Simulation summary

formula  space group  case  method  remark  total spin moment ms of the cell [Bohr magnetons]  largest atomic spin magnetic moment [Bohr magnetons]
hexagonal lithium peroxide  -  neutral lithium vacancy (VLi) (site 2 of 2), 32-atom cell  mBJ  -  1  0.174
Ge3Si3N8  P-6  O substituting for N (next to 3 Si), 1 in 16  mBJ  doubtful  0.001  0.000
alpha-cristobalite silica  -  neutral silicon vacancy (VSi), 24-atom cell  PBE  -  3.999  0.768
monoclinic MgSnO2  Pm, No. 6  aluminum substituting for tin (AlSn) (site 2 of 3), 1 in 6  r2SCAN+D3(BJ)  -  0.999  0.190
orthorhombic iridium disulfide  Pnma, No. 62  phosphorus substituting for sulfur (PS) (site 4 of 4), 1 in 32  revPBE  -  0.962  0.336
wurtzite GeC  P63mc  neutral H interstitial, 48-atom cell  PBE  -  1  0.065
trigonal GaInN2  P3m1, No. 156  neutral indium vacancy (VIn), 36-atom cell  r2SCAN  -  3.001  0.574
orthorhombic TiVO4  Cmmm, No. 65  neutral oxygen vacancy (Vac_O) (next to 2 Ti and 1 V), 24-atom cell  LDA  -  5.981  1.339